formula, system, theory, remark, result
"AlN(0001), with NH2 on three in four of the top Al atoms and NH3 on the rest, carrying the product of Ru(PhEt)(Et-chd) → Ru(PhEt)* + Et-chd", "reaction Ru(PhEt)* + H2 → Ru(H2)* + PhEt (with the co-reactant's H-H bond parted), 1.00 nm² cell", optB88-vdW//r²SCAN+rVV10, not checked against measurements; the polar slab has an unscreened field; the precursor's own reaction is doubtful, "overall reaction energy, separated reactants to separated products 0.93 eV"
bare W(110), "reaction SiH(NMe2)3 → Si(NMe2)3* + H* (SiH(NMe2)3 = tris(dimethylamino)silane) at a full inhibitor layer of aniline (bound by aniline → C6H6N* + ½ H2; 2.7 per nm²), less one molecule per cell,, 1.48 nm² cell", r²SCAN+rVV10, -, atoms-in-molecules (AIM) charge of the reacting W atom at the transition state 0.06 e; atoms-in-molecules (AIM) charge of the reacting Si atom at the transition state 2.77 e; atoms-in-molecules (AIM) charge of the reacting H atom at the transition state -0.66 e
amorphous HfO₂ surface with an OH density of 6.7 nm⁻², "reaction O-H* + Hf(MeCp)2Me(OMe) → O-Hf(MeCp)2(OMe)* + CH4 (Hf(MeCp)2Me(OMe) = methoxo(methyl)bis(methylcyclopentadienyl)hafnium) at a full inhibitor layer of ethanol (bound by EtOH + OH* → C2H5O* + H2O; 5.9 per nm²), less one molecule per cell,, 1.19 nm² cell", rev-vdW-DF2//r²SCAN+rVV10, not checked against measurements; a spectator ligand has slipped on or left its metal; one patch of a glass that a learned potential made, "energy of the transition state with respect to the separated reactants 1.79 eV; activation energy E_a referenced to the adsorbed state 2.60 eV; transition-state energy difference between the inhibited and uninhibited surfaces (inhibited − uninhibited, each at its best site) 2.19 eV; reaction energy from the separated reactants to the adsorbed products 0.02 eV; overall reaction energy, separated reactants to separated products -0.13 eV"
Cu(100) (clean surface), "reaction C5H14NSi* → CH2* + C4H12NSi* at a full inhibitor layer of (dimethylamino)trimethylsilane (bound by SiMe3(NMe2) → SiC5H14N* + ½ H2; 2.0 per nm²), 1.01 nm² cell", transition-state theory on r²SCAN+rVV10, "this method missed its lab check on layers' densities and losses; an unconfirmed saddle; faster ways of decomposing weren't searched; the product can fall back, so it assumes a further step that takes 1 s; the products may lie far above their lowest places; with estimated vibrations", "log10 of the site-normalised net rate (s⁻¹) at 150 °C, parallel reactions not considered -11.1; log10 of the site-normalised net rate (s⁻¹) at 250 °C, parallel reactions not considered -9.0; log10 of the site-normalised net rate (s⁻¹) at 350 °C, parallel reactions not considered -7.5; log10 of the site-normalised net rate (s⁻¹) at 450 °C, parallel reactions not considered -6.5"
(111)-oriented TiN terminated by a full monolayer of NH instead of the next plane of nitrogen, "tetrakis(tert-butoxo)hafnium adsorbed, 1.47 nm² cell", RPBE//r²SCAN+rVV10, not checked against measurements, molecular ΔE_ads (negative for binding) 0.86 eV
bare Ru(0001), "tricarbonyl(trimethylenemethane)ruthenium adsorbed on a full inhibitor layer of butyltrihydroxysilane (bound by Si(nBu)(OH)3 → SiC4H11O3* + ½ H2; 5.1 per nm²), 1.57 nm² cell", r²SCAN+rVV10, -, smallest separation between an O atom of the molecule and an H atom of an inhibitor 2.65 Å; Ru height of the precursor above the pristine layer's top heavy atom 2.0 Å; net Bader charge of the adsorbed molecule -0.01 e
"H-capped silicon (100)-(2×1) surface, one H on each atom of the dimers", "reaction MoOCl4 → MoOCl3* + Cl* (opening one of the surface's Si-Si bonds), 1.18 nm² cell", r²SCAN+rVV10, this method missed its lab check on barriers; a higher saddle may lie on the way; a spin crossing wasn't calculated; an unconfirmed saddle; its electronic state is in doubt; the path was followed in a higher electronic state, energy of the transition state with respect to the separated reactants 0.21 eV
"H-capped germanium (100)-(2×1) surface, one H on each atom of the dimers", "reaction AsH3 → AsH2* + H*, 1.28 nm² cell, gas at 10 Pa", transition-state theory on HSE06-D3(BJ)//r²SCAN+rVV10, "r2SCAN+rVV10 missed its lab check on sticking probabilities; the product can fall back, so it assumes a further step that takes 1 s; with estimated vibrations", "log10 of the site-normalised net rate (s⁻¹) at 150 °C, parallel reactions not considered -18.4; log10 of the site-normalised net rate (s⁻¹) at 250 °C, parallel reactions not considered -15.0; log10 of the site-normalised net rate (s⁻¹) at 350 °C, parallel reactions not considered -14.4; log10 of the site-normalised net rate (s⁻¹) at 450 °C, parallel reactions not considered -14.1"
"β-Si3N4(0001) with 6.0 OH and 6.0 NH per nm², carrying the product of O-H* + Mo(NtBu)2(NMe2)2 → O-Mo(NtBu)2(NMe2)* + HNMe2", "H2 adsorbed, 1.50 nm² cell", transition-state theory on ωB97M-V//r²SCAN+rVV10, not checked against measurements; the precursor's own reaction is doubtful; the slab has a lower form, decadic logarithm of the molecular desorption rate constant in s⁻¹ at 150 °C 12.9; decadic logarithm of the molecular desorption rate constant in s⁻¹ at 250 °C 12.9; decadic logarithm of the molecular desorption rate constant in s⁻¹ at 350 °C 12.9; decadic logarithm of the molecular desorption rate constant in s⁻¹ at 450 °C 12.8
"hydroxylated monoclinic ZrO2(-111), with 4.5 bridging OH per nm²", "reaction O-H* + MoO2(acac)2 → O-MoO(OH)(acac)2* (MoO2(acac)2 = bis(acetylacetonato)dioxomolybdenum), 1.33 nm² cell, gas at 10 Pa", transition-state theory on ωB97M-V//r²SCAN+rVV10, r2SCAN+rVV10 missed its lab check on sticking probabilities; crowded by its periodic images; includes a rearrangement of the surface; with estimated vibrations, "log10 of the surface reaction rate constant relative to the adsorbed state, k in s⁻¹, T = 250 °C -3.0"
amorphous SiO₂ surface with an OH density of 4.1 nm⁻², "reaction O-H* + AlHMe2 → O-AlHMe* + CH4 (AlHMe2 = hydridodimethylaluminium) at a full inhibitor layer of (dimethylamino)trimethylsilane (bound by SiMe3(NMe2) + H* → SiC3H9* + C2H7N; 2.8 per nm²), 1.45 nm² cell", r²SCAN+rVV10, not checked against measurements; one patch of a glass that a learned potential made; the slab has a lower form, "energy of the transition state with respect to the separated reactants 0.05 eV; activation energy E_a referenced to the adsorbed state 0.85 eV; transition-state energy difference between the inhibited and uninhibited surfaces (inhibited − uninhibited, each at its best site) 1.08 eV; reaction energy from the separated reactants to the adsorbed products -1.95 eV; overall reaction energy, separated reactants to separated products -2.06 eV"
bare Mo(110), "reaction [C4H11O3Si]H* + MoCl5 → [C4H11O3Si]MoCl4* + HCl at a full inhibitor layer of butyltrihydroxysilane (bound by Si(nBu)(OH)3 → SiC4H11O3* + ½ H2; 5.2 per nm²), 1.54 nm² cell", r²SCAN+rVV10, "not checked against measurements; a product has no bond to the surface, and might desorb; the reference layer relaxed to a lower form", "overall reaction energy, separated reactants to separated products -0.54 eV"